First-principles data

[r2SCAN with hybrid band edges] amorphous In₀.₈La₀.₂O₁.₅ in contact with 4H-SiC (remark: a learned potential made the glass): hole barrier = 2.135 eV
[r2SCAN with HSE06 band edges] W3Zr on amorphous HfSiO4 (remark: a learned potential made the glass; doubtful): hole barrier = 4.793 eV
[r2SCAN with HSE06 band edges] Zr3Pt on amorphous ZrO2 (remark: a learned potential made the glass; doubtful): hole barrier = 4.245 eV
[r2SCAN with HSE06 band edges] crystalline Ti₃YC₄ on amorphous Al₂O₃, interfacial oxygen 7 nm⁻² (remark: a learned potential made the glass; doubtful): hole barrier = 4.035 eV